{"compound": "MgCdCr4Se8", "space_group": "F-43m, cubic", "method": "B3LYP", "magnetic moment [Bohr magnetons per atom]": 0.9}